Simulation summary

Crystal & System & Functional & Remark & Distance of closest approach (at 3 eV) [Å] & Distance of closest approach (at 10 eV) [Å] \\
\hline
single gas-phase pair of neutral Fe and Zr atoms & lowest electronic state found, head-on collision, by centre-of-mass energy & scalar-relativistic CCSD(T) & not checked against measurements; a point of its curve is missing; less sure, as one determinant describes the pair poorly & 1.475 & 1.357 \\